Calculated properties

| compound | symmetry | theory | remark | calculated energy difference ΔE (absorption onset minus band gap) [eV] | direct absorption onset at α = 10 μm⁻¹ [eV] | α_dir(589 nm) [per μm] | ideal PCE at 0.5 μm absorber thickness (direct transitions only) [%] |
|---|---|---|---|---|---|---|---|
| Cd4MnSeS4 | I-4 | r²SCAN+rVV10 shifted to the HSE06 gap | - | 0.03 | 3.47 | 0.00 | 17.2 |
| hexagonal gold indium oxide AuInO2 | No. 194 | r²SCAN shifted to the HSE06 gap | - | 2.34 | 4.21 | 0.00 | 1.2 |
| K2Mg2BiSb | P4mm | r²SCAN+rVV10 shifted to the HSE06 gap | - | 0.08 | 2.48 | 4.4 | 28.1 |
| monoclinic cesium erbium neptunium sulfide Cs3Er2NpS6 | No. 12 | r²SCAN+rVV10 shifted to the HSE06 gap | 4f levels left out | 0.08 | 3.99 | 3.9 | 24.0 |
| rhombohedral rubidium lithium protactinium sulfide Rb3LiPa3S8 | No. 166 | r²SCAN+rVV10 shifted to the HSE06 gap | - | 0.00 | 1.83 | 13 | 24.6 |
| triclinic lanthanum plutonium nitride LaPuN3 | No. 2 | r²SCAN shifted to the HSE06 gap | - | 0.18 | 2.10 | 10 | 24.9 |
| tetragonal barium hafnium selenide Ba2HfSe4 | No. 139 | r²SCAN+rVV10 shifted to the HSE06 gap | - | 0.30 | 2.47 | 1.0 | 21.7 |
| monoclinic neodymium phosphide NdP5 | No. 11 | r²SCAN shifted to the HSE06 gap | 4f levels left out | 0.90 | 2.22 | 8.1 | 7.2 |